First-principles data

YTl2NaF6 (C2/m) by r2SCAN + spin-orbit coupling → valence-band spin splitting 0.00 meV, valence-band spin-splitting constant 0.00 eV Å, spin splitting ΔCB 0.00 meV, SOC-induced spin-splitting parameter α (conduction band) 0.00 eV Å